In3GaAl2P6 (Pm, No. 6), v_P^0 (site 6 of 6), 24 atoms per supercell by HSE -> calculated widest gap near the Fermi level 0.637 eV, calculated gap between filled and empty levels 0.000 eV